First-principles data

formula & symmetry & case & theory & result \\
\hline
Ru2PtGa4 & I4/mmm & Cu atom occupying a Pt lattice site, 1 out of 4 & r2SCAN+rVV10 & density of states within about 0.4 eV of the Fermi energy 0.348 states/eV per atom \\
Rh3Pb2S2 & R-3m & - & optB86b-vdW & density of states within about 0.4 eV of the Fermi energy 0.511 states/eV per atom \\
CaCo2SiP & I4mm & Ru atom occupying a Co lattice site, 1 out of 10 & DFT-LDA & density of states within about 0.4 eV of the Fermi energy 0.598 states/eV per atom \\
Nb5W & Cmmm & neutral Nb vacancy (next to 8 Nb), 24-atom simulation cell & hybrid DFT (HSE06) & density of states within about 0.4 eV of the Fermi energy 0.985 states/eV per atom \\
Ga5As3Te3 & Pmm2 & Cd atom occupying a Ga lattice site (next to 3 As and 1 Te), 1 out of 15 & PBEsol+D3(BJ) & density of states within about 0.4 eV of the Fermi energy 0.114 states/eV per atom \\
La3Rh2In3 & P-1 & neutral In vacancy (3-fold site), 32-atom cell & hybrid DFT (HSE06) & density of states within about 0.4 eV of the Fermi energy 0.420 states/eV per atom \\
MgV4AlC2 & P-6m2 & neutral Al-on-vanadium antisite (site 1 of 2), 32-atom simulation cell & DFT-LDA & density of states within about 0.4 eV of the Fermi energy 0.615 states/eV per atom \\
TiTaCo2Al4 & Pmm2 & Mo atom occupying a Ta lattice site, 1 out of 4 & DFT (PBEsol) & density of states within about 0.4 eV of the Fermi energy 0.533 states/eV per atom \\
Ti2Ru3Ir3Al4 & Imm2 & neutral Al-on-Ru antisite (site 2 of 3), 24-atom cell & BEEF-vdW & density of states within about 0.4 eV of the Fermi energy 0.224 states/eV per atom \\
TiNbWAl5 & P4/mmm & Fe atom occupying a W lattice site, 1 out of 4 & r2SCAN+rVV10 & density of states within about 0.4 eV of the Fermi energy 0.431 states/eV per atom; spin polarization near EF -1.44 %; total magnetic moment per cell 3.959 μB; maximum local spin moment 3.025 μB \\
LaNiP & P63/mmc & - & DFT-LDA & density of states within about 0.4 eV of the Fermi energy 0.612 states/eV per atom \\
ordered SnSi2.5Ge1.5C2 & P1 & neutral Si vacancy (site 2 of 5), 28-atom simulation cell & LAK & density of states within about 0.4 eV of the Fermi energy 0.101 states/eV per atom \\
Zr2InN & P63/mmc & Cd atom occupying an In lattice site, 1 out of 8 & DFT-LDA & density of states within about 0.4 eV of the Fermi energy 0.403 states/eV per atom \\
YbFe2 & P63/mmc & - & LDA (VWN) & density of states within about 0.4 eV of the Fermi energy 3.303 states/eV per atom; maximum local spin moment 0.000 μB \\
La4Bi3Te & I4/mmm & - & MS0 & density of states within about 0.4 eV of the Fermi energy 0.333 states/eV per atom \\
HfCr6P4 & P-6m2 & As substituting for P (6-fold site), 1 in 12 & DFT (r2SCAN) & density of states within about 0.4 eV of the Fermi energy 0.550 states/eV per atom; spin polarization near EF 0.07 %; total magnetic moment per cell 32.54 μB; maximum local spin moment 2.168 μB \\